Computed values

We ran DD-PBE0 on HSE06 geometries on Re on Al's site in alpha-Al2O3 (R-3c) (charge +1, spin 3/2, about C3 symmetry, nucleus: O with 3 Al at 1.86 to 2.01 Å and 1 Re at 1.98 Å, 1.98 Å from the atom with the most spin, mean of 3 alike) (remark: the sign means little, as η is near 1) and found that its nuclear quadrupole coupling constant of ¹⁷O is 2.81 MHz.
We ran r2SCAN on HSE06 geometries on La on Hf's site next to Y on Hf's site in HfO2 (Pca21) (charge -1, spin 1/2, about C1 symmetry, nucleus: O with 3 Hf at 2.11 to 2.24 Å and 1 La at 2.43 Å, 4.59 Å from the atom with the most spin) (remark: this charge is never the stable one; the electron may be partly the host's own) and found that its nuclear quadrupole coupling constant of ¹⁷O is -1.54 MHz and its Voronoi atomic spin population ρ is 0.022 electrons.